Task: estimate the DFT (r2SCAN) result for Sc3Hf2B4N3 [R-3m].
Answer: volume 10.7 Å³/atom

Q: What does r2SCAN+U give for Sm2LuMnO6 [P21/c]?
A: The shear modulus is 70 GPa and the Young's modulus is 180 GPa.

Q: What does the study of adsorption in HSE06+D4 (starting from r2SCAN's structures) give for the Mo2Cr3O12(100) surface [Pbcn, No. 60] (slab: large)?
A: The adsorption energy of OH by HSE06+D4 is 2.23 eV.

Q: What does r2SCAN+rVV10 give for the MoNbSe(001) surface [P4/nmm, No. 129]?
A: The surface energy is 0.27 J/m2.

Task: estimate the hybrid DFT (HSE06) result for Ag2S [I4132].
Answer: calculated band gap 0.82 eV
Measurements on Ag2S (P21/c) find a band gap of 0.92 eV.

Task: estimate the r2SCAN+rVV10 result for TaSn3Ti2Se3S3 [P6_3, No. 173].
Answer: bulk modulus 61 GPa

Task: estimate the DFT (r2SCAN) result for the (001) surface of Cs2CaCl4 [Pbam].
Answer: ionization energy 6.81 eV

Task: estimate the DFT (r2SCAN) result for Sc4SiN3 [P63/mmc].
Answer: volume 13.2 Å³/atom

Task: estimate the DFT (r2SCAN) result for Cd2AgBS4 [I-42m, No. 121].
Answer: calculated band gap 1.61 eV

Task: estimate the DFT (r2SCAN) result for SnCd2O4 [Pbca, No. 61].
Answer: energy of formation -1.52 eV/atom

Q: What does DFT (PBEsol) give for Ta2Ir2Ba3KO12 [Pn-3m, No. 224]?
A: The shear modulus is 99 GPa and the Young's modulus is 254 GPa.

Q: What does hybrid DFT (HSE06) give for Ti3Ce2Rb2O10 [Cmce, No. 64] (remark: the magnetic order is undecided)?
A: The net moment is 0.00 μB/atom.